DFT results

Formula  Symmetry  System  lab value  Functional  Result
antimony arsenide (001) surface  #62  -  -  r²SCAN+rVV10  surface energy per unit area 0.3 J/m^2
lithium bismuthide  #194  -  Li3Bi (Fm-3m): density 5.03 g/cm³ (X-ray density)  r²SCAN+rVV10  density ρ 4.58 g/cm³; energy of cohesion 2.47 eV/atom
CaCu2Co2AuGe2O12  #48  -  -  DFT (r2SCAN)  density ρ 7.17 g/cm³; signed distance to the hull of all other phases (positive above) 71 meV per atom; energy of cohesion 4.60 eV/atom
BaCaS2  Pmmn  -  -  DFT (r2SCAN)  magnetization M 0.0 μB/atom
YbVO2  Fd-3m  -  -  DFT (r2SCAN)  magnetization M 0.0 μB/atom
CrFe3NiAl5  P4mm  -  -  DFT (r2SCAN)  enthalpy of formation -0.3 eV/atom
VMn3Co8Si4  #221  -  -  DFT (r2SCAN)  enthalpy of formation -0.5 eV/atom
ScNbOSe3  #12  -  -  r²SCAN+rVV10  density ρ 5.97 g/cm³; signed distance to the hull of all other phases (positive above) 76 meV per atom; energy of cohesion 5.47 eV/atom; DOS at the Fermi level 0.04 per eV per atom
CaPb2SnPo2Te2  #47  -  -  r²SCAN+rVV10  enthalpy of formation -0.7 eV/atom
La2FeGa6  #225  double counting: fixed, bands: r2scan, kelvin: 600  -  r²SCAN+DMFT at 600 K with a fixed double counting, paramagnetic  DMFT bandgap E_g in the PM phase 0.0 eV; maximum persistent local magnetic moment along one axis in the paramagnetic state (DMFT) 1.26 μ_B; maximum root-mean-square z component of the instantaneous local moment in DMFT 2.05 μ_B
CoRhGe  #62  ISPIN = 1  -  DFT (r2SCAN)  V/N 13 Å3/atom
Ba2LaBiNi2Ru2O12  #148  -  -  DFT (r2SCAN)  shear modulus G 70 GPa; modulus of elasticity 180 GPa
HfTiSe3  #163  -  -  r²SCAN+rVV10  highest magnetic moment on any atom 1.00 μ_B; net magnetization 0.00 T; absolute value of the spin polarization at E_F 0.00 %; E(lowest non-FM order) − E(FM) -24 meV per magnetic atom
Mn2VI6  #58  -  -  r²SCAN+U+rVV10  V/N 33 Å3/atom
Ge3Ir2Te3  #148  -  -  G0W0@r²SCAN (with r²SCAN's spin-orbit coupling added)  computed G0W0+SOC direct band gap 1.34 eV; computed energy of the minimum direct gap above E_g in G₀W₀ with SO coupling 0.00 eV
Mg2ScN2H  #160  -  -  DFT (r2SCAN)  bulk modulus K 109 GPa
Mn2NiAl3  #123  -  -  DFT (r2SCAN)  V/N 13 Å3/atom
SrLa3Ni2N4 (100) surface  #38  -  -  DFT (PBEsol)  surface energy per unit area 0.8 J/m^2
RbRa4B3N6  Im-3m  (211) surface  -  DFT (r2SCAN)  ionization potential 2.6 eV
Al2Ge2O7  #10  -  -  DFT (r2SCAN)  enthalpy of formation -2.5 eV/atom
Ba3V4Ag3  #65  -  -  DFT (r2SCAN)  V/N 27 Å3/atom
L12 NbRh3  -  -  -  DFT (r2SCAN)  shear modulus G 159 GPa; modulus of elasticity 399 GPa
ScMoO2  #2  -  -  DFT (r2SCAN)  enthalpy of formation -2.7 eV/atom
sulvanite Cu3NbTe4  -  -  -  r²SCAN+rVV10  V/N 26 Å3/atom